Q: What does DFT-r2SCAN give for O_N substitutional defect at the interface between Pt(311) and GaN(10-10) (sheet concentration of 2.02×10¹⁴ atoms/cm²) (remark: the reference site may not be converged; a lone dopant may differ; an idealized interface; this method failed its lab check on Si and Ge)?
A: The E_seg (relative to bulk GaN) is -1.72 eV.